Calculated properties

Compound; Symmetry; Case; Method; Result
cobalt tungsten phosphide CoWP; Pnma; biaxial ε∥ = +1.2%, (001) plane; DFT-PBE; "lattice constant a 5.859 Å; lattice constant b 3.804 Å; lattice constant c 6.690 Å; density 12.19 g/cm³; mean distance to the nearest neighbour 2.262 Å; shortest distance from Co to its first shell of neighbours 2.206 Å"
ordered CdSe0.5Te0.5; R3m; biaxial ε∥ = -2.4%, (0001) plane; bond-order (force field); "energy relative to the unstrained cell 7.690 meV/atom; mean in-plane stress, positive in tension -1.799 GPa"